DFT results

According to DFT-PBEsol, Mg₂InPN₄ (Pmn2₁, no. 31) (remark: doubtful) has a hole mass (harmonic mean over directions) of 1.595 m_e.
According to DFT (r2SCAN), AuAlS₂ (P2/c, no. 13) has a hole mass (harmonic mean over directions) of 0.379 m_e.
At the DFT (r2SCAN) level, Na2LaSbTe4 (P2/m) shows a hole mass (harmonic mean over directions) of 0.352 m_e.
At the SG4 level, Ba₂AsI (R-3m, no. 166) (remark: doubtful) shows a hole mass (harmonic mean over directions) of 1.110 m_e.
At the DFT (LDA) level, dicalcium pyrophosphate (C2/m, no. 12) shows a hole mass (harmonic mean over directions) of 2.433 m_e.
According to DFT (LDA), RbMgP (P4/nmm, no. 129) has a hole mass (harmonic mean over directions) of 0.706 m_e.
At the DFT (r2SCAN) level, K₃ScNb₂O₈ (P-3m1, no. 164) shows a hole mass (harmonic mean over directions) of 2.869 m_e.
At the DFT-PBEsol level, SrSnF₆ (R-3m, no. 166) (remark: doubtful) shows a hole mass (harmonic mean over directions) of 2.724 m_e.
At the N12 level, CaZnPH (R-3m, no. 166) shows a hole mass (harmonic mean over directions) of 0.295 m_e.
At the r2SCAN+D3(BJ) level, Hf₂ZrTiS₄Se₄ (P1, no. 1) shows a hole mass (harmonic mean over directions) of 0.281 m_e and a highest zone-centre vibration of the computed cell of 321.6 cm⁻¹.
At the DFT (r2SCAN) level, PbZn3Se3Te (P3m1) shows a hole mass (harmonic mean over directions) of 0.376 m_e.
At the DFT (r2SCAN) level, K2RbLaI6 (R3) (remark: doubtful) shows a hole mass (harmonic mean over directions) of 6.582 m_e.